Crystal	Case	Theory	Remark	Result
heavily silicon-doped BP (F-43m, 1.3×10²¹ dopant atoms/cm³ on 3.12% of the boron sites)	periodic charge-neutral doping, pristine r2SCAN lattice constants, SOC not included	TASK on r2SCAN geometries	the same calculation in HSE06 missed its lab check	electron optical mass (pristine host, rigid-band model, same carrier concentration) 0.387 mₑ; rigid-band unscreened plasma energy of the pristine host at equal electron density 2.19 eV
Bi-substituted Si3Ge (P-4m2, 3.12% of Ge atoms replaced, dopant density 3.8×10²⁰ cm⁻³)	periodically doped ordered alloy, neutral impurities, r2SCAN cell parameters from before doping, excluding SOC	DFT (r2SCAN)	the same calculation in HSE06 missed its lab check; the sampled k-points may miss some valleys	electron effective mass from the plasma frequency (undoped host in jellium, same n) 0.432 mₑ; unscreened Drude plasma energy with the dopants replaced by jellium at the same free-electron density 1.10 eV
BAs (F-43m) with Sn on 6.25% of the B sites (2.3×10²¹ cm⁻³)	periodic array of neutral dopants, at the undoped r2SCAN lattice, no spin-orbit coupling	TASK on r2SCAN geometries	the same calculation in HSE06 missed its lab check	electron optical mass (pristine host, rigid-band model, same carrier concentration) 0.388 mₑ; rigid-band unscreened plasma energy of the pristine host at equal electron density 2.85 eV
anatase TiO2:Ta (I41/amd) with Ta_Ti on 1.56% of Ti sites, 4.6×10²⁰ cm⁻³	periodic charge-neutral doping, pristine r2SCAN lattice constants, SOC not included	LAK on r2SCAN geometries	the same calculation in HSE06 missed its lab check	electron optical mass (pristine host, rigid-band model, same carrier concentration) 0.801 mₑ; rigid-band unscreened plasma energy of the pristine host at equal electron density 0.887 eV